formula  space group  method  result  observed
Mn6AlGe  #12  r²SCAN  density 6.33 g/cm³; energy above competing phases 5 meV/atom; cohesive energy 3.52 eV/atom; states at Fermi level 0.64 per eV per atom  -
Nb2N3  #62  r²SCAN  density 7.57 g/cm³; energy above competing phases 13 meV/atom; cohesive energy 6.57 eV/atom; states at Fermi level 0.24 per eV per atom  -
Cu16In7BO32  #5  r2SCAN+U  density 6.80 g/cm³; energy above competing phases 114 meV/atom  -
Rh2Ge  Pnma  OFR2  density 11.21 g/cm³; states at Fermi level 0.81 per eV per atom  density = 11.2 g/cm³ (theoretical)
Pd3Se2  #155  r²SCAN  density 8.38 g/cm³; energy above competing phases 16 meV/atom; cohesive energy 3.78 eV/atom; states at Fermi level 0.37 per eV per atom  -
Sr2CuVO3S  #129  r²SCAN  density 5.21 g/cm³; energy above competing phases 151 meV/atom; cohesive energy 5.32 eV/atom; states at Fermi level 0.30 per eV per atom  -
Pr3AsBr3  I4132  r2SCAN+rVV10  density 5.73 g/cm³; energy above competing phases -16 meV/atom; states at Fermi level 0.39 per eV per atom  -
Zn2FeCr3O8  #166  r²SCAN  density 5.38 g/cm³; energy above competing phases 7 meV/atom; cohesive energy 5.03 eV/atom  -
orthorhombic SrSnO3  Pnma  r²SCAN  density 6.37 g/cm³; energy above competing phases -39 meV/atom; cohesive energy 5.20 eV/atom  density = 6.56 g/cm³ (orthorhombic, powder, X-ray density)
Ni5ZrO4(BO3)2  Pmc21  r2SCAN+U  density 5.27 g/cm³; energy above competing phases 51 meV/atom  -
BaNi2In9  P6/mmm  r2SCAN+rVV10  density 7.55 g/cm³; energy above competing phases 47 meV/atom; cohesive energy 3.26 eV/atom; states at Fermi level 0.41 per eV per atom  -
KCaP3O9  P-6c2  r²SCAN  density 2.50 g/cm³; energy above competing phases 1 meV/atom; cohesive energy 5.39 eV/atom  -
Mn2Ge3O8  #212  r2SCAN+U  density 5.13 g/cm³; energy above competing phases 18 meV/atom  -
La2RhZn  Amm2  r²SCAN  density 7.22 g/cm³; energy above competing phases 56 meV/atom; cohesive energy 4.22 eV/atom; states at Fermi level 0.90 per eV per atom  -
antifluorite K2Te  -  r2SCAN+rVV10  density 2.55 g/cm³; energy above competing phases -160 meV/atom; cohesive energy 2.65 eV/atom  density = 2.51 g/cm³ (fluorite, X-ray), cohesive energy = 2.52 eV per atom (heats of formation)
Sr3Ge2O7  #139  r²SCAN  density 5.93 g/cm³; energy above competing phases 76 meV/atom; cohesive energy 5.33 eV/atom  -